crystal; space group; method; remark; E_form [eV/atom]
K₁₂C₂TeSe; P2/m, no. 10; GGA-PBEsol; -; 0.26
TiZrHfSiO₈; P2, no. 3; DFT-LDA; doubtful: it includes the strain energy of another functional's geometry; -3.42
Pt₂HfSe₂S₃Te; Cm, no. 8; optB88-vdW; -; -0.77
barium disulfide; C2/c, no. 15; MACE-MPA-0+D3(BJ) (machine-learned potential); -; -1.57